HSE06 hybrid DFT gives triclinic Rb2CdCr2O8·2H2O (P-1) a calculated least direct gap of 4.21 eV and a calculated band gap with spin-orbit coupling of 4.13 eV.

r2SCAN+rVV10 gives monoclinic SnBa2Te4 (P21/m) a formation energy of -1.28 eV/atom.